First-principles data

Within SCAN, TiW$_{3}$ in #12 is found to have an average DOS within approximately ±0.2 eV of the Fermi level of 0.680 states/eV per atom. Within DFT-LDA, Ru$_{4}$Cu$_{3}$Al$_{3}$ in #12 (biaxial ε$_{∥}$ = -1.5%, (001) plane) is found to have an average DOS within approximately ±0.2 eV of the Fermi level of 0.771 states/eV per atom. Within GGA-PBEsol, PtAgCu$_{2}$ in #10 is found to have an average DOS within approximately ±0.2 eV of the Fermi level of 0.344 states/eV per atom and an average Fermi velocity of 7.309 10⁵ m/s. Within GGA-PBE, TaReMo$_{2}$P$_{4}$ in #25 (biaxial ε$_{∥}$ = +2%, (001) plane) is found to have an average DOS within approximately ±0.2 eV of the Fermi level of 0.435 states/eV per atom, an elastic strain energy of 14.56 meV/atom and a ⟨σ$_{∥}$⟩ (tension positive) of 7.658 GPa. Hf2VPtSi4 in Pm (-1% uniaxial strain along [100]) was studied in SCAN, where its average DOS within approximately ±0.2 eV of the Fermi level equals 0.567 states/eV per atom. Within LAK, YNiC$_{2}$ in #38 (biaxial ε$_{∥}$ = -2%, (001) plane) is found to have an average DOS within approximately ±0.2 eV of the Fermi level of 0.301 states/eV per atom, an average Fermi velocity of 3.720 10⁵ m/s, an elastic strain energy of 9.543 meV/atom and a ⟨σ$_{∥}$⟩ (tension positive) of -6.201 GPa. HfTiCr$_{2}$N$_{4}$ in #10 (with the lattice vectors of HfTiV$_{2}$N$_{4}$) was studied in SCAN (remark: doubtful), where its average DOS within approximately ±0.2 eV of the Fermi level equals 0.213 states/eV per atom, its spin polarisation near the Fermi level equals -84.16 % and its maximum site-projected spin moment equals 2.502 μ_B. ordered Mg$_{0.5}$Zn$_{0.5}$Cu$_{3}$ in #123 was studied in r²SCAN, where its average DOS within approximately ±0.2 eV of the Fermi level equals 0.275 states/eV per atom. Within GGA-PBEsol, rock-salt TiN in #225 is found to have an average DOS within approximately ±0.2 eV of the Fermi level of 0.401 states/eV per atom, an average Fermi velocity of 7.364 10⁵ m/s, a Hill shear modulus of 201.6 GPa, a VRH Young's modulus of 494.7 GPa, an elastic modulus C$_{11}$ of 643.5 GPa and an elastic modulus C$_{12}$ of 131.1 GPa. Experiment gives TiN (Fm-3m) a shear modulus of 210 GPa (polycrystal, 298 K), a Young's modulus of 350 GPa, a C11 of 625 GPa (cubic) and a C12 of 165 GPa (cubic). Hf$_{2}$ZrRuN$_{4}$ in #47 (biaxial ε$_{∥}$ = -1.6%, (001) plane) was studied in GGA-PBE, where its average DOS within approximately ±0.2 eV of the Fermi level equals 0.354 states/eV per atom, its elastic strain energy equals 9.386 meV/atom and its ⟨σ$_{∥}$⟩ (tension positive) equals -8.226 GPa. Within r²SCAN, TaNbO4 in Cmmm (at 5 GPa) is found to have an average DOS within approximately ±0.2 eV of the Fermi level of 0.447 states/eV per atom. Within GGA-PBE, MgCuPCl in Pmm2 (at 3 GPa) is found to have an average DOS within approximately ±0.2 eV of the Fermi level of 0.234 states/eV per atom and an average Fermi velocity of 4.831 10⁵ m/s.